nitrogen in place of carbon close to where SiO2 meets the polar surfaces of the 4H polytype of SiC, 1.5 Å into the 4H-SiC from interface 1, the Si face, (0001), of 4H-SiC against SiO2, at a site bonded to 4 Si by HSE06 (remark: one site in one model; one charge is only metastable; this method missed its lab check) -> vertical (-1 → 0) level relative to the valence band maximum of 4H-SiC 2.38 eV, E_rel (q: -1 → 0, after the vertical transition) 1.05 eV, offset ΔQ of the potential energy minima in the configuration coordinate diagram, 0/-1 2.7 amu^½ Å